First-principles data

When Zr at the Σ13 (510)[001] symmetric tilt grain boundary in bcc Mo (solute at the most compressed Mo site of the GB, 1 atom per 0.76 nm²) is calculated with r²SCAN (remark: this method missed its lab check), the energy change on moving the solute from a substitutional site in bulk Mo to the segregation site is 0.48 eV.